Calculated properties

Q: What does r2SCAN+rVV10 give for a (100)-cut slab of B1-MgO (Fm-3m) with 8 cationic layers and vacuum on both sides (2×2 cell, with 1 × (O replaced by 2 F) on each face per 35 Å² cell) (remark: not checked against measurements)?
A: The surface stress f_xx (x along the 5.92 Å cell edge, tensile > 0) is 1.33 N/m, the surface stress perpendicular to the 5.92 Å cell edge (tensile positive) is 4.72 N/m and the magnitude of the shear component of the surface stress along the 5.92 Å axis is 0.00 N/m.